Simulation summary

- MgCoO₂ (#47), -1% biaxial strain in the (100) plane: DFT (LDA) volume 8.7 Å³ per atom